DFT results

magnesium sesquicarbide (Mg2C3) [C2/m], (100) face, 18.6 Å thick film | LDA | ionisation energy 4.30 eV
ScTeI [Pmmn], two-dimensional crystal, 2L | mTASK | ionisation energy 5.53 eV
ordered Rb0.5K0.5BiO2 [C2], (100) face, 16.3 Å thick film | r2SCAN | ionisation energy 5.28 eV
TlRbI2 [R-3m], (10-10) face, 4.3 Å thick film | r2SCAN | ionisation energy 5.56 eV